- tetragonal CoFeTi2 (space group P4/mmm, No. 123): DFT (LDA) (remark: doubtful: it includes the strain energy of another functional's geometry) ΔH_mix relative to TiFe (Pm-3m) and TiCo (Pm-3m) 5.600 meV atom⁻¹